Computed values

Task: estimate the r2SCAN meta-GGA result for TmFe₄Si₂ (Pnnm).
Answer: incompressibility 144 GPa

Task: estimate the r2SCAN+rVV10 result for Ag₂Al₂Te₃S (C2).
Answer: incompressibility 52 GPa

Q: What does r2SCAN meta-GGA give for Sc₅CBi₂Sb (P4/mmm)?
A: The incompressibility is 76 GPa.

Task: estimate the r2SCAN meta-GGA result for AgInTiS₃ (Cmcm).
Answer: incompressibility 58 GPa

Q: What does r2SCAN meta-GGA give for ZnIrTeO6 (P-31c)?
A: The incompressibility is 146 GPa.

Task: estimate the r2SCAN meta-GGA result for Ta₃Mn₂Rh (P4/mmm).
Answer: incompressibility 251 GPa

Q: What does r2SCAN+rVV10 give for C9H9NO2 (P-1)?
A: The incompressibility is 13 GPa.

Q: What does r2SCAN meta-GGA give for LaMg₅Pt₂ (Immm)?
A: The incompressibility is 66 GPa.